Computed values

We ran r²SCAN on Tl_Si at the (111) CTB in SiC [F-43m, no. 216] (a rotation twin, charge -1) and found that its thallium Bader net charge at the nearest site to the fault plane is 0.79 e, its shortest interatomic distance from Tl at the site adjacent to the fault plane (closest site) is 2.166 Å, its net atomic charge of Tl from Bader analysis, far from the fault is 0.79 e and its Tl nearest-neighbour distance far from the fault plane is 2.164 Å. When the loss of H⁺ and H2O from the neutral complex [CdCl2(H2O)4] to form [CdCl2(OH)(H2O)2]⁻ in water is calculated with ωB97M-V/SMD//B3LYP-D4 with 12 explicit outer waters plus a DLPNO-CCSD(T) correction found without them (remark: the same calculation in ωB97M-V/SMD missed its lab check; the method's mean absolute error on like measurements is 1.9 log units), the pK_a at 25 °C is 9.0. When an In atom (bonded to 5 O at 2.04 to 2.22 Å) (the lower in coupling of 2 such) in amorphous In2O3 (defect-free, quenched sample 1) is calculated with LAK on r2SCAN geometries (remark: such values missed their lab check, which had only other elements; a learned potential made the glass; the sign means little, as η is near 1), the QCC C_Q for In-115 is -216 MHz. When Hf0.5Zr0.5O2 (polar orthorhombic Pca2₁) doped with Gd on 6.25% of the cation sublattice and charge-balanced by vacancies on 1.56% of O sites (clamped to the polar phase's (001) plane at +3% biaxial strain, in its own lowest orientation, one quasi-random Hf15Zr15Gd2O63 cell) is calculated with r2SCAN+rVV10, the effective number of nearest neighbors of Gd is 6.3, the average bond length of Gd is 2.313 Å, the effective number of nearest neighbors of Hf is 6.5, the average bond length of Hf is 2.139 Å, the effective number of nearest neighbors of Zr is 6.3 and the average bond length of Zr is 2.147 Å. We ran HSE06 on r2SCAN geometries on an In atom (neighbours O at 2.06, 2.08, 2.12, 2.27 and 2.50 Å; nearest metal In at 3.19 Å; 2.26 Å from the defect) at an O vacancy (charge +1; the missing O was bonded to 3 In and 1 Zn; nearest metals In at 2.0 Å, In at 2.3 Å, Zn at 2.4 Å, In at 2.4 Å and Zn at 3.2 Å) in amorphous In-Ga-Zn oxide (In:Ga:Zn = 4:1:1) (remark: not checked against measurements; a learned potential made the glass; it may ionize in a larger cell; this method's Ga and In couplings were 30 to 70% too small in two measured radicals; the isotropic part lacks core polarization; this form is never the stable one in HSE06) and found that its ¹¹⁵In hyperfine tensor average (A_xx + A_yy + A_zz)/3 is 402 MHz, its ¹¹⁵In hyperfine coupling tensor principal component (smallest in magnitude) is 390 MHz, its intermediate-magnitude principal value of the ¹¹⁵In hyperfine tensor is 392 MHz and its ¹¹⁵In A-tensor principal value (largest by absolute value) is 423 MHz. We ran r²SCAN on an unsupported Ø 0.46 nm nanowire with [110] axial orientation, made of AlPt [P213, no. 198] (8 atoms per repeat, as Al4Pt4) and found that its bond deficit of the ideal cut normalised to the bulk bond count (r_cut = 3.12 Å) is 58 % and its undercoordinated atom fraction (as cut, before relaxation) is 100 %. When 0.781 at.% Ga-substituted Si (Fd-3m, impurity density 3.9×10²⁰ cm⁻³) (periodic array of neutral dopants, at the undoped r2SCAN lattice, no spin-orbit coupling) is calculated with r²SCAN (remark: not checked against measurements), the hole Fermi energy measured down from the top of the valence band is 0.161 eV and the E_C − E_F is 0.885 eV. When the reaction Si-CH3 + NH3 → Si-NH2 + CH4 of one molecule with one Si-CH3 bond in carbon-doped oxide (SiCOH) with one CH3 per Si (amorphous Si22C22O33H66 model) (at one 1.85 Å bond picked as typical, with the attacked Si bonded to 3 O and 1 C, and the leaving C to 3 H and 1 Si at angles of 110°, 111° and 112° to the bond, with the molecule beside it, before it reacts) is calculated with r2SCAN+rVV10 (remark: the glass is a bond-switching model), the net atomic charge on the attacked Si (Bader) is 3.14 e, the leaving C Bader charge is -0.68 e, the Bader charge of the molecule-derived N is -1.27 e and the Bader effective charge of the H atom that undergoes transfer is 0.41 e. When an In atom (bonded to 5 O; 3.66 Å from the defect) at interstitial H (charge +1; as a hydroxyl; nearest metals Ga at 2.3 Å, Zn at 2.4 Å, Zn at 2.5 Å, Zn at 2.6 Å and In at 3.1 Å) in amorphous In-Ga-Zn-O (In:Ga:Zn = 1:1:2) is calculated with r²SCAN (remark: such values missed their lab check, which had only other elements; a learned potential made the glass; the sign means little, as η is near 1), the QCC C_Q for In-115 is 85 MHz and the electric-field-gradient (EFG) asymmetry η is 0.97. When rock-salt HfC (r2SCAN structure) is calculated with r²SCAN, the product of bulk resistivity and electron mean free path, ρ₀λ, for constant mean free path is 27.9 ×10⁻¹⁶ Ω m². We ran rev-vdW-DF2 on layer of Ti adatoms on the Si-terminated (111) surface of C54-phase TiSi2 (1.36 nm² cell) and found that its surface work function at 0.7 adsorbates/nm² is 4.39 eV, its average Bader charge per adsorbate at a coverage of 0.7 nm⁻² is 0.96 e, its surface work function at 2.9 adsorbates/nm² is 3.82 eV, its average Bader charge per adsorbate at a coverage of 2.9 nm⁻² is 0.95 e, its surface work function at 17.6 adsorbates/nm² is 3.51 eV and its average Bader charge per adsorbate at a coverage of 17.6 nm⁻² is 0.38 e. We ran ωB97M-V//ωB97X-D3(BJ) on gaseous Hf(OEt)2 (name: diethoxohafnium) and found that its Hf 5d weight in the excess-electron MO of the relaxed anion is 96 % and its root-mean-square radius of the excess electron's orbital at the optimized anion geometry is 1.6 Å.